Simulation summary

Formula & Symmetry & Method & Calculated band gap [eV] \\
\hline
Sr$_{3}$AgFe$_{2}$O$_{8}$ & Pmm2 & r2SCAN+U & 0.0 \\